Simulation summary

NiSi2 (nickel silicide) (Fm-3m), Ti_Si center; DFT (PBEsol) (remark: not checked against measurements; the real crystal may never be dilute in its defects); relative formation energy of Ti (most stable site = 0) under extreme Si-rich conditions, at which a native defect forms at no energy cost: 0.96 eV